DFT results

With r2SCAN + T-matrix and Boltzmann transport, we obtain for H on O's site in wurtzite BeO in P63mc (charge +1, no free-carrier scattering, 1e20 defects/cm³, averaged over directions) (remark: this method missed its lab check on dopants that give free carriers; the defect's scattering is probably a little low) a lattice thermal conductivity at room temperature with defect scattering from force-constant changes only of 198 W m-1 K-1. With vdW-DF2, we obtain for COS adsorbed on bare W(110) (coverage 0.88 per nm², intact) (remark: the same calculation in r2SCAN+rVV10 missed its lab check; at best metastable, as a reacted form is lower in r2SCAN+rVV10) an adsorption energy, negative when adsorption is favourable of -1.75 eV. Calculations on an O atom (bonded to 2 In, 1 Ga and 1 Zn; 2.96 Å from the defect) at an O vacancy holding one H (charge -1; as H on metal; the missing O was bonded to 2 In, 1 Ga and 1 Zn; nearest metals Zn at 1.8 Å, In at 1.8 Å, Zn at 2.5 Å, In at 2.7 Å and In at 3.5 Å) in amorphous In-Ga-Zn oxide (In:Ga:Zn = 4:1:1) with HSE06 on r2SCAN geometries (remark: such values missed their lab check; a learned potential made the glass; it may ionize in a larger cell; metals trap two of the electrons, and in HSE06 such forms are almost never as stable as charge +1) yield a ¹⁷O quadrupolar coupling constant C_Q of 2.68 MHz. Calculations on the gas-phase dissociative ionization e⁻ + i-C3F7OCH3 → CH3OCFCF3⁺ + CF3 + 2 e⁻ (parent molecule: heptafluoroisopropyl methyl ether) with ωB97M-V//ωB97X-D3(BJ) yield a 0 K thermochemical threshold energy of 11.23 eV.